With DFT (PBEsol), we obtain for AsAuCs5P (space group R3m, #160) a volume of 37 Å^3/atom.
With r2SCAN meta-GGA, we obtain for Fe7InN2 (space group Fm-3m, #225) (-0.75% (001) biaxial strain) a computed E_gap of 0.0 eV.
With PET-OMat-S (machine-learned potential), we obtain for Cd2Hg4S5Se (space group P3m1) a formation energy per atom of -0.3 eV atom⁻¹.
With DFT (PBEsol), we obtain for FeRh5 (space group P4/mmm, #123) (under 10 GPa pressure) (remark: not the ground state) a unit-cell parameter a of 2.634 angstrom, a lattice parameter c of 10.97 angstrom, a density of 12.45 g/cc, a ⟨d_NN⟩ of 2.583 angstrom, a smallest first-neighbour distance of iron of 2.532 angstrom and a longest Fe bond length in the first coordination shell of 2.634 angstrom.
With r2SCAN meta-GGA, we obtain for CoNiMn2 (space group P-6m2) (remark: doubtful: the run may have ended in a false, metastable or unconverged electronic or spin state) a volume of 10 Å^3/atom.
Calculations on S4TaW (space group P-6m2, #187) with rev-vdW-DF2 yield a formation energy per atom of -1.1 eV atom⁻¹.
With DFT (PBEsol), we obtain for Ge3Ta5Ti (space group R3, #146) (ε_biax = +1.6% in the (0001) plane, all other strains zero) a computed E_gap of 0.0 eV.
With vdW-DF-cx, we obtain for CdO2Se2Sr2Zn (space group P3m1, #156) (same cell size and shape as Sr2CdZnO2S2) a computed minimum direct energy gap of 1.692 eV.
With non-SCC DFTB+LJ (tight binding), we obtain for C18H12F4 (space group P-1, #2) (remark: doubtful) an average electron effective mass of 5.58 m_0.
Calculations on InMnNb2 (space group P4/mmm, #123) with MACE-MPA-0 (machine-learned potential) yield a VRH shear modulus G of 32.26 GPa, a Hill-averaged Young's modulus of 89.45 GPa, a stiffness matrix element C11 of 220.9 GPa, a stiffness matrix element C12 of 99.12 GPa, a stiffness matrix element C13 of 93.09 GPa and a stiffness matrix element C33 of 177.7 GPa.
With GFN1-xTB (tight binding), we obtain for ordered Sn0.5Ge0.5 (space group Pmma, #51) a volume of 28 Å^3/atom.
Calculations on Ag2NbTa3W2 (space group Pmm2, #25) (under 12 GPa pressure) with MVS yield a computed E_gap of 0.0 eV.
With rVV10, we obtain for C6H8N3O5Re (space group P-1, #2) a VRH shear modulus G of 6.96 GPa, a Hill-averaged Young's modulus of 18.14 GPa and a ν_H of 0.303.
Calculations on LuAgS2 (space group I41md) (at 1.5 GPa) with r2SCAN meta-GGA yield an average electron effective mass of 0.28 m_0.
With DFT (PBEsol), we obtain for Au2PRbSe4 (space group I222, #23) (+0.75% (001) biaxial strain) a hole eff. mass (directional harmonic avg.) of 0.479 m_0, an elastic strain energy of 0.467 meV atom⁻¹ and an average in-plane stress (σ_xx + σ_yy)/2 (tensile > 0) of 0.356 GPa.
With r2SCAN meta-GGA, we obtain for CoNi2Si3Ta3 (space group P3m1, #156) a density of states within about 0.2 eV of the Fermi energy of 0.550 states/eV per atom.